Computed values

Crystal  System  Functional  Remark  Result
bare Mo(110) slab  C atom (bonded to 3 H and O) of intact adsorbed Hf(MeCp)2Me(OMe), 0.65 nm⁻² coverage  PBEsol ΔSCF on r²SCAN+rVV10 geometries  not checked against measurements; partly dissociated, with a bond stretched by over 18%; at best metastable, as a reacted form is lower  core-level C 1s binding-energy shift (relative to C bonded to 3 H and O in gaseous Hf(MeCp)2Me(OMe), after adding the adsorbate-free surface's work function) -0.62 eV
α-cristobalite SiO2(101) with 4.9 single silanols per nm²  reaction O-TaCl3(OH)* + H2O → O-TaCl2(OH)2* + HCl (co-reactant's ligand exchange; following O-H* + TaCl5 → O-TaCl4* + HCl and then O-TaCl4* + H2O → O-TaCl3(OH)* + HCl; the grafted Ta is bonded to one O and one OH of the surface), 1.63 nm² cell  r²SCAN+rVV10  -  length of the new Ta-O bond in the product 1.97 Å; length of the new H-O bond in the product 0.97 Å
gaseous Co(CO)2(NO)(NCMe)  name: (acetonitrile)dicarbonyl(nitrosyl)cobalt  G0W0@ωB97X-D3(BJ)//ωB97X-D3(BJ)  not checked against measurements; spin-contaminated  binding energy of occupied level 19 (counted from the highest, with levels of like energy grouped) 16.9 eV; binding energy of occupied level 20 (counted from the highest, with levels of like energy grouped) 18.3 eV; binding energy of occupied level 21 (counted from the highest, with levels of like energy grouped) 18.7 eV; binding energy of occupied level 22 (counted from the highest, with levels of like energy grouped) 18.9 eV; binding energy of occupied level 23 (counted from the highest, with levels of like energy grouped) 19.8 eV; binding energy of occupied level 24 (counted from the highest, with levels of like energy grouped) 21.4 eV
Ti(CH3)2F2···Al(CH3)2F product complex formed by gas-phase ligand exchange between Ti(CH3)F3 and Al(CH3)3  S = 0  ωB97X-D3(BJ)  -  Al-F distance (bond that the reaction forms) 1.81 Å; Al-F Mayer bond order (bond that the reaction forms) 0.59
loss of one CH3CH(CH2)CH3 ligand from Al(CH3CH(CH2)CH3)2(Cp)* to give Al(CH3CH(CH2)CH3)(Cp)* and CH3CH(CH2)CH3* on the Al/Rh termination of RhAl(110)  -  RPBE//rev-vdW-DF2  an adsorbate's ring lies on the surface, and has nearly left its metal  activation barrier from the adsorbed reactant 0.34 eV
zinc blende Al0.75Sc0.25N with Be on 2.08% of the cation sites and O on 2.08% of the anion sites  stress-free, one quasi-random Al35Sc12BeN47O cell  r²SCAN+rVV10  -  mean Bader charge of Al 2.49 e; mean Bader charge of Sc 1.87 e; mean Bader charge of Be 1.73 e; mean Bader charge of N -2.33 e; mean Bader charge of O -1.66 e
aqueous cleavage of the Ge-O bond of Ge(GeH3)(OH)2-OGeH3 (a cluster model of germanium's native oxide) by H2O2 (keeping its O-O bond)  with 3 extra explicit water molecules and 1 M etchant, via an associative route  r²SCAN-D4/SMD//B3LYP-D4  this method missed its lab check  Gibbs energy of the reactant complex relative to the separated reactants (25 °C) 13.3 kJ/mol; Gibbs energy of the first intermediate relative to the separated reactants (adduct, 25 °C) 59.9 kJ/mol; Gibbs energy of the second intermediate relative to the separated reactants (adduct, 25 °C) 40.4 kJ/mol; Gibbs energy of the product complex relative to the separated reactants (25 °C) 22.1 kJ/mol
gas-phase reaction Mo(cyclo[CH2CHCHCHCHCHCH])(CO)2 + Si(CH3)(OSiH3)3 → Mo(cyclo[CH2CHCHCHCHCHCH])(Si(OSiH3)3)(CH3)(CO)2  second reactant: a molecular model of a methyl; surface modeled: a low-k organosilicate  ωB97M-V//ωB97X-D3(BJ)  -  Eckart tunneling factor at the highest transition state (100 °C) 1; Eckart tunneling factor at the highest transition state (200 °C) 1; Eckart tunneling factor at the highest transition state (300 °C) 1; Eckart tunneling factor at the highest transition state (400 °C) 1
W at the coincidence interface of Cu(111) with N-terminated WC-type TaN(0001)  one solute atom per 0.66 nm², matched at 4:3 surface cells, rotated by 30°, TaN strained by -0.6% and -0.6%  DFT (r2SCAN)  not checked against measurements; an idealized interface, with no sites tried inside the TaN; the two sides sheared, so it depends on the coverage  segregation energy from a substitutional site in bulk Cu (negative if bound) (most stable site) -2.30 eV
gas-phase protolysis TaH3Cp2 + CH3SH → TaH3(CH3S)Cp + CpH  -  PW6B95-D3(BJ)//ωB97X-D3(BJ)  the same calculation in ωB97M-V missed its lab check on transition metals' reaction enthalpies  reaction enthalpy at 298 K 116.2 kJ/mol
a-HfO2-coated a-InGaZn4O7  Hf atom (bonded to 5 O at 1.99 to 2.16 Å; 2.4 Å from the defect's centre; 0.4 Å into the amorphous HfO2 from the interface) at an O vacancy (charge +2; 0.6 Å into the amorphous InGaZn4O7 from the interface) in a stack  hybrid DFT (HSE06)  one small model of the interface; includes a wider rearrangement of the stack  intrinsic-atomic-orbital (IAO) charge of Hf (ground state) 1.51 e
amorphous In-Ga oxide (In:Ga = 3:1)  O atom (bonded to 3 In and 1 Ga; to 2 In and 1 Ga without the defect; 2.61 Å from the defect) at an O vacancy holding two H (charge 0; as two H on metals; the missing O was bonded to 3 In and 1 Ga; nearest metals Ga at 2.1 Å, In at 2.2 Å, In at 2.2 Å, In at 2.3 Å and In at 3.6 Å)  HSE06 on r²SCAN geometries  such values missed their lab check; a learned potential made the glass  quadrupole coupling C_Q of ¹⁷O 3.38 MHz
reaction NiCp(NO)(g) + 11/2 O2(g) → Ni(s) + 5 CO2(g) + 3/2 H2(g) + NO(g) + H2O(g)  -  CCSD(T) with measured sublimation enthalpies  -  reaction enthalpy at 298 K -23.31 eV
reaction Si2H6* → 2 SiH3* on Si-terminated tetragonal MoSi2(112) precovered with 16.9 F per nm²  1.24 nm² of surface per periodic cell  optB88-vdW//rev-vdW-DF2  the same calculation in rev-vdW-DF2 missed its lab check on clean surfaces' barriers; the surface itself rearranges; the layer rearranges into a higher form than its reference, and a lower one may exist; the layer has a lower arrangement that the search missed; may include a further rebuilding of the surface; only an estimate, as no saddle converged  reverse activation barrier from the separately adsorbed products 2.91 eV
bare Ti(0001)  ordered monolayer of the amine C8H19N (R-NH2 → RNH2*, R = octyl), 3.85 molecules per nm², 2 per cell  rev-vdW-DF2  this kind of calculation missed its lab check; r2SCAN+rVV10's magnetism here may be an artefact; such changes were mostly too negative; without spin, though the layer may be magnetic  change in work function on coating -2.42 eV
C_N centre near the interface of Al2O3-capped GaN(0001)  interface 2 (Al2O3 on N-polar GaN(000-1)), 6.1 Å into the GaN  DFT (r2SCAN)  one site in one model; one charge is only metastable; the same calculation in HSE06 missed its lab check  transition level above valence band of GaN (+1/0) -0.17 eV